Computed values

1. KNa2LaI6 (R3), +1% biaxial strain in the (0001) plane: DFT-PBEsol lowest ω_opt(Γ) (< 0 if imaginary) 27.35 cm⁻¹, one-third of the trace of the high-frequency dielectric tensor 3.525, mean long-wavelength refractive index 1.877, refractive index difference n_e − n_o 0.008
2. tetragonal zircon bismuth vanadium tetraoxide, +0.75% equibiaxial strain in (001): HISS lowest ω_opt(Γ) (< 0 if imaginary) 17.44 cm⁻¹
3. Be2AgGaSe4 (I-42m): DFT-PBEsol lowest ω_opt(Γ) (< 0 if imaginary) 64.46 cm⁻¹, one-third of the trace of the high-frequency dielectric tensor 7.726, mean long-wavelength refractive index 2.780
4. cubic Mg-Hf-Au compound MgHfAu2 (Fm-3m): DFT-HSE06 lowest ω_opt(Γ) (< 0 if imaginary) 66.94 cm⁻¹